First-principles data

Crystal, Symmetry, Case, Functional, Net moment [μB per atom]
CsErCdTe3, "Cmcm, no. 63", -0.75% strain applied along the [001] axis, r2SCAN, 0.5